DD-RSH-CAM predicts that a Cl atom occupying a S lattice site in molybdenite (molybdenum disulfide) in P63/mmc, hexagonal (remark: a charge may not be stable; this method missed its lab check) has a (−1/0) CTL above the VBM of 1.40 eV and a (−1/0) CTL below the CBM of 0.06 eV.

HSE predicts that a B substitutional paired with a Mn interstitial defect in c-silicon (charge +1, spin 5/2, about C3v symmetry, nucleus: Si with 1 B at 2.18 Å, 3 Si at 2.37 to 2.48 Å and 1 Mn at 2.60 Å, 2.6 Å from the atom with the most spin, mean of 3 alike) (remark: the isotropic part lacks core polarization) has a ²⁹Si isotropic hyperfine coupling constant of -2.71 MHz and an anisotropic HF interaction constant b for ²⁹Si (defined by A∥ = a + 2b) of -1.48 MHz.

r2SCAN-D4//ωB97X-D3(BJ) predicts that the gas-phase dissociation InMe2(SMe) → InMe2 + SMe (remark: not checked against measurements) has a dissociation energy at 0 K of 3.00 eV.

transition-state theory on r2SCAN-D4//PBE0-D3(BJ) predicts that the gas-phase reaction Hf(MeCp)2Me(OMe) + H2O → Hf(MeCp)2(OH)(OMe) + CH4 (remark: not checked against measurements; the barrier from the reactants' complex may be much higher) has a log10(k′/s⁻¹), with k′ the pseudo-first-order rate constant at 100 Pa co-reactant and 200 °C of -3.2, a log10(k′/s⁻¹), with k′ the pseudo-first-order rate constant at 100 Pa co-reactant and 300 °C of -2.3 and a log10(k′/s⁻¹), with k′ the pseudo-first-order rate constant at 100 Pa co-reactant and 400 °C of -1.6.

HSE gives F on O's site next to a vacancy of In in bixbyite In2O3 in Ia-3 (charge -1, spin 1/2, on the In site with 6 O at a mean 2.19 Å, about C1 symmetry, nucleus: O with 4 In at 2.17 to 2.26 Å, 2.66 Å from the atom with the most spin) (remark: this charge is never the stable one) a Fermi contact hyperfine coupling a_iso of ¹⁷O of -11.8 MHz, an anisotropic ¹⁷O hyperfine coupling constant b (A∥ = a + 2b) of -11.1 MHz, a ¹⁷O nuclear quadrupole coupling e²Qq/h of -0.99 MHz, an electric field gradient asymmetry parameter of 0.82, a net spin within the atom's Voronoi cell of 0.060 electrons and a spin-up minus spin-down s occupation in the atom's PAW sphere of 0.002 electrons.

r2SCAN with semicore states predicts that a Zn atom (bonded to 6 O at 2.00 to 2.49 Å) in amorphous 2:1:2 indium-gallium-zinc oxide (undefected host, quenched structure no. 3) (remark: such values missed their lab check; a learned potential made the glass) has a ⁶⁷Zn quadrupolar coupling constant C_Q of 14.0 MHz.

rev-vdW-DF2 gives the reaction SiF* → F* + Si* on Ir(211) (remark: not checked against measurements) an energy of reaction with all species adsorbed separately of 1.22 eV.

rev-vdW-DF2//r2SCAN+rVV10 predicts that MeOH adsorbed on bare bixbyite Y2O3(111) (coverage 0.52 per nm², reacted: split into CH3O (on Y) and H (on O), 1 O-H bond opened) (remark: other products may be lower) has a reactive adsorption energy relative to the gas-phase molecule (negative = exothermic) of -2.22 eV.

r²SCAN predicts that an extra K atom in amorphous sp²-bonded BN (charge +1, mean over cells' lowest sites) (remark: this method missed its lab check; the glass is a bond-switching model; the guest binds to a flaw of the glass in some cells) has a d_min(K–X), X = any neighbouring atom of 2.73 angstrom.

ωB97X-D3(BJ) predicts that gaseous W((CH3)3CNH)F5 has a magnitude of the dipole moment of 5.38 D.

r²SCAN predicts that the Σ3 (110)/(114)[1-10] asymmetric tilt grain boundary in diamond-cubic Ge (remark: not checked against measurements; may depend on the cell's size) has a separation work of 1.92 J/m^2.

r²SCAN gives a Ga atom (bonded to 4 O at 1.84 to 1.90 Å) in InGaZnO4 in a low-density amorphous state at 5.53 g/cm³ (undefected host, quenched structure no. 3) (remark: such values missed their lab check; a learned potential made the glass) a ⁷¹Ga C_Q of -15.8 MHz and a quadrupolar asymmetry parameter ηQ of 0.42.

r2SCAN+rVV10 predicts that cation-deficient wurtzite Al0.75Sc0.25N with 2.08% of cation sites vacant to compensate O on 6.25% of anion sites ((0001) epitaxial film, -2% biaxial strain, alloy modeled by one Al35Sc12N45O3 SQS) has a ρ of 3.404 g/cm3, an effective polar phonon frequency (⊥ c) of 644 cm-1 and an effective polar phonon frequency along c of 546 cm-1.

r2SCAN + a Boltzmann size-effect model predicts that Ru2NbAl in Fm-3m ((001) top surface, current along [110], single crystal with fully diffuse surfaces) (remark: not checked against measurements; its bulk resistivity comes from a calculation that missed its lab check; it has a gap in HSE06, so may be no metal) has a ρ_film (5 nm, 295 K) of 154 μΩ cm, a ρ_film (10 nm, 295 K) of 109 μΩ cm and a ρ_film (20 nm, 295 K) of 81.9 μΩ cm.

r2SCAN-D4//ωB97X-D3(BJ) gives gaseous IrHCl3⁻ (singlet, anion of: trichlorohydridoiridium) an E(triplet) − E(singlet) of 0.15 eV.

r2SCAN+rVV10 gives the reaction [C2H3O2]* + Ru(PhEt)(Et-chd) → [C2H3O2]Ru(PhEt)* + Et-chd (Ru(PhEt)(Et-chd) = (1-ethyl-1,4-cyclohexadiene)(ethylbenzene)ruthenium) at a full inhibitor layer of acetic acid (bound by AcOH + NH2* → C2H3O2* + NH3; 4.3 per nm²) on amorphous Si3N4 with surface densities of 4.3 NH2 and 4.3 NH per nm² (1.16 nm² surface unit cell) (remark: not checked against measurements; from a constrained structure, not a true saddle; its edge-sharing tetrahedra may be unusually reactive; one patch of a glass that a learned potential made; the products lie above the transition state; the slab has a lower form) a transition-state level, with the zero of energy at the separated reactants of 1.65 eV.